DFT results

At the VASP (PBE, rigid bands) level, H|Ge2|Br at +0.18% strain with 21×10¹² electrons per cm² shows a Stark shift of the gap of -64 meV, a gate voltage of 2.77 V and a capacitance-equivalent thickness of 1.87 nm.
According to r²SCAN, Br|Si4|Cl with 20×10¹² holes per cm² has a Stark shift of the gap of -33 meV, a gate voltage of -2.24 V and a capacitance-equivalent thickness of 1.41 nm.
At the r²SCAN level, the H/H-terminated Si2 slab strained by −1.7% and carrying 15×10¹² excess electrons per cm² shows a Stark shift of the gap of -6 meV, a gate voltage of 2.43 V and a capacitance-equivalent thickness of 1.66 nm.
According to VASP (PBE, rigid bands), H|Si1Ge2|CH3 at −2.5% strain with 12×10¹² holes per cm² has a Stark shift of the gap of -95 meV, a gate voltage of -0.310 V and a capacitance-equivalent thickness of 1.76 nm.
According to r²SCAN, H|Ge2|CH3 at +2.2% strain with 7.5×10¹² electrons per cm² has a Stark shift of the gap of -19 meV, a gate voltage of 1.13 V and a capacitance-equivalent thickness of 2.19 nm.
At the VASP (PBE, rigid bands) level, the Br/Ge1Si1/CN film stretched by 2% and carrying 2.5×10¹³ electrons/cm² shows a Stark shift of the gap of 38 meV, a gate voltage of 1.46 V and a capacitance-equivalent thickness of 1.45 nm.
According to our DFT code (LDA, rigid bands), CN|Ge2|H at −2.5% strain with 25×10¹² electrons per cm² has a Stark shift of the gap of 11 meV, a gate voltage of -1.26 V and a capacitance-equivalent thickness of 1.82 nm.
At the VASP (PBE, rigid bands) level, CN|Si2Ge1|H at +1% strain with 12×10¹² holes per cm² shows a Stark shift of the gap of -92 meV and a capacitance-equivalent thickness of 1.83 nm.
At the DFT code (LDA, rigid bands) level, H|Si2|H at −1% strain with 20×10¹² holes per cm² shows a Stark shift of the gap of -5 meV, a gate voltage of -1.92 V and a capacitance-equivalent thickness of 1.67 nm.
According to Quantum ESPRESSO (PBE, charged gate), H|Ge1Si1|H at +1% strain with 15×10¹² electrons per cm² has a Stark shift of the gap of 21 meV.
At the r²SCAN level, CN|Si4|CH3 at −2.5% strain with 19×10¹² electrons per cm² shows a Stark shift of the gap of -38 meV, a gate voltage of -1.91 V and a capacitance-equivalent thickness of 1.75 nm.
At the VASP (PBE, rigid bands) level, CCH|Si4|Cl with 20×10¹² holes per cm² shows a Stark shift of the gap of -62 meV and a capacitance-equivalent thickness of 2.03 nm.
According to r²SCAN, CH3|Ge1Si1|H at +0.9% strain with 16.5×10¹² holes per cm² has a Stark shift of the gap of 21 meV.
At the VASP (PBE, rigid bands) level, H|Ge2|Br at +1% strain with 21×10¹² electrons per cm² shows a Stark shift of the gap of -66 meV, a gate voltage of 2.61 V and a capacitance-equivalent thickness of 1.90 nm.
According to VASP (PBE, rigid bands), Cl|Si2|H at +2% strain with 20×10¹² electrons per cm² has a Stark shift of the gap of 21 meV.
At the VASP (PBE, rigid bands) level, H|Si5|H with 12.5×10¹² holes per cm² shows a Stark shift of the gap of -50 meV, a gate voltage of -1.15 V and a capacitance-equivalent thickness of 1.85 nm.
At the DFT code (LDA, charged gate) level, H|Si3|F at +1% strain with 18×10¹² holes per cm² shows a Stark shift of the gap of -50 meV, a gate voltage of -1.74 V and a capacitance-equivalent thickness of 1.74 nm.
According to VASP (PBE, rigid bands), H|Si1Ge1Si2|H at +3% strain with 15×10¹² electrons per cm² has a Stark shift of the gap of 21 meV, a gate voltage of 1.96 V and a capacitance-equivalent thickness of 1.78 nm.
According to r²SCAN, H|Ge2Si1|H at −0.5% strain with 6×10¹² electrons per cm² has a Stark shift of the gap of 38 meV, a gate voltage of 1.68 V and a capacitance-equivalent thickness of 1.84 nm.
According to our DFT code (LDA, rigid bands), H|Si3|Br at −2.6% strain with 5×10¹² electrons per cm² has a Stark shift of the gap of -54 meV.
At the r²SCAN level, Br|Si3|H at −2% strain with 19.5×10¹² electrons per cm² shows a Stark shift of the gap of 28 meV, a gate voltage of 1.60 V and a capacitance-equivalent thickness of 1.41 nm.
According to VASP (PBE, rigid bands), CN|Ge1Si3|H at −0.48% strain with 25×10¹² holes per cm² has a Stark shift of the gap of 126 meV, a gate voltage of -6.31 V and a capacitance-equivalent thickness of 1.83 nm.
At the Quantum ESPRESSO (PBE, charged gate) level, H|Ge5|F at −0.5% strain with 6×10¹² holes per cm² shows a Stark shift of the gap of -95 meV.
At the VASP (PBE, rigid bands) level, H|Ge2|Br at +1% strain with 25×10¹² electrons per cm² shows a Stark shift of the gap of -66 meV, a gate voltage of 2.95 V and a capacitance-equivalent thickness of 1.87 nm.